DFT results

At the r2SCAN level, a complex of a magnesium substitutional and a boron substitutional (MgC–BC) in diamond (carbon) (charge 0, Cs but nearly C3v symmetry, atom: the defect's B, with 3 C and 1 Mg as neighbours) shows an on-site force constant (stiffest axis, with all other atoms held) of 43.5 eV/Å², an on-site force constant (middle axis, with all other atoms held) of 41.6 eV/Å² and an on-site force constant (softest axis, with all other atoms held) of 33.7 eV/Å².